Task: estimate the r²SCAN result for Ti2Zn5Ge (Pbam).
Answer: ⟨q_Bader⟩(Ti) 1.25 e, ⟨q_Bader⟩(Zn) -0.31 e and ⟨q_Bader⟩(Ge) -0.96 e

Q: What does r²SCAN give for KCuCl2F (I4/mcm)?
A: The me* (DOS) is 7.9 m_0, the NC (300 K) is 5.6e+20 per cm³, the energy separation to the next conduction band of the same spin is 0.00 eV, the hole effective mass is 1.1 m_0, the hole DOS effective mass is 1.4 m_0 and the effective density of states for holes at T = 300 K is 4e+19 per cm³.